Simulation summary

GaTiY2N (P4/mmm) was studied in r²SCAN, where its electrons per atom (filled shells, Ga 4p) equals 2.5, its band centre from the Fermi level (filled shells, Ga 4p) equals -1.76 eV, its electrons per atom (filled shells, N 2p) equals 4.2 and its band centre from the Fermi level (filled shells, N 2p) equals -4.36 eV.
PuBaNaCl6 (P-31c) was studied in HSE06, where its calculated least direct gap equals 3.72 eV.
Within r²SCAN, Al2AgCr (P4/mmm) is found to have a volume of 15.1 Å³/atom.
HgSrNa2Sb2 (Pmc21) was studied in r²SCAN+rVV10, where its electron mass (along a) equals 0.053 m_e, its electron mass (along c) equals 0.077 m_e and its electron mass (along b) equals 0.12 m_e.
Within r²SCAN, EuCeOS2 (P4/nmm) is found to have a volume of 21.6 Å³/atom.
Mo5Ag4O17 (P-1) was studied in HSE06, where its calculated least direct gap equals 2.77 eV and its calculated band gap with spin-orbit coupling equals 2.74 eV.
La6SbP2Te3 (C2/m) was studied in r²SCAN+rVV10, where its formation energy equals -1.84 eV/atom.
Al11PdMg17 (Cm) was studied in r²SCAN, where its mean Bader charge (Mg) equals 1.39 e, its mean Bader charge (Pd) equals -3.67 e and its mean Bader charge (Al) equals -1.81 e.
Ni9Mn2V (P4/mmm) was studied in r²SCAN, where its resistivity times mean free path along worst axis equals 200 ×10⁻¹⁶ Ω m².
AgIn3P2Se2 (P-4m2) was studied in r²SCAN+rVV10, where its hole mass (in the ab plane) equals 0.58 m_e and its hole mass (along c) equals 1.2 m_e.
CdK2GeSe4 (I-42m) was studied in r²SCAN+rVV10 shifted to the HSE06 gap, where its refractive index at 589 nm (across c) equals 2.38 and its refractive index at 589 nm (along c) equals 2.62.
Within r²SCAN shifted to the HSE06 gap, LaSrON (Pmma) is found to have a refractive index at 589 nm (along a) of 2.43, a refractive index at 589 nm (along b) of 2.16 and a refractive index at 589 nm (along c) of 2.61.
Within r²SCAN, Ag2S2O7 (P-1) is found to have a mean Bader basin volume (Ag) of 19.1 Å³, a mean Bader basin volume (S) of 3.8 Å³ and a mean Bader basin volume (O) of 14.4 Å³.
K2CeScTe4 (P2/m) was studied in r²SCAN+rVV10, where its sizes of spin moments (with spin-orbit coupling, Ce) equals 1.03 μB.
Zn3Au4CaSr2 (P-4m2) was studied in r²SCAN, where its density equals 8.60 g/cm³.
Zn4AuAg4 (I4/mmm) was studied in r²SCAN, where its calculated band gap with spin-orbit coupling equals 0.00 eV.